the reaction CH3NH* → CH3* + NH* on Al/Ru-terminated RuAl(110) / optB88-vdW//rev-vdW-DF2 (remark: the same calculation in rev-vdW-DF2 missed its lab check) / transition-state energy relative to the adsorbed reactant 1.34 eV
corundum (aluminum(III) oxide), Hf–La complex (Hf_Al–La_Al), q = +2, S = 1/2, approximately C1 symmetry / DD-PBE0 on HSE06 geometries / net unpaired spin on all aluminum atoms combined -0.02 electrons / net unpaired spin on all hafnium atoms combined 0.00 electrons / net unpaired spin on all lanthanum atoms combined 0.03 electrons / net unpaired spin on all oxygen atoms combined 0.99 electrons
cubic gallium monoarsenide (GaAs) [#216], tellurium on the arsenic site at the undissociated screw dislocation, Burgers vector 1/2⟨110⟩, line along ⟨110⟩, core structure: glide set, reconstructed with a double period, one defect per 16.0 Å of line / HSE06 on r2SCAN geometries (remark: the same calculation in r2SCAN missed its lab check in Si) / binding energy to the dislocation (positive = attractive) at a Fermi level 0.17 eV above the VBM 0.35 eV / binding energy to the dislocation (positive = attractive) at a Fermi level 1.16 eV above the VBM 0.97 eV
amorphous Si2N2O surface bearing 1.7 NH2 groups, 3.4 OH groups and 3.4 NH groups per square nanometer, etch step (*NH)2(*O)Si(OH) + HF(g) + NH3(g) → (*NH)2SiF(OH) + *OH + NH3(g) (HF breaking the Si-O back bond, with NH3 as the proton's relay), cleavage of the 1.66 Å bond of the Si initially coordinated by O at 1.62 and 1.66 Å and N at 1.70 and 1.73 Å, cell area 1.18 nm² / r2SCAN+rVV10 (remark: not checked against measurements; its edge-sharing tetrahedra may be unusually reactive; one patch of a glass that a learned potential made; one site of one small amorphous model; the surface is metastable, as it has a lower form) / relative energy of the separated products (separated reactants = 0) -0.92 eV / energy of the adsorbed products relative to the separated reactants -1.46 eV / desorption energy of the gas-phase product 0.54 eV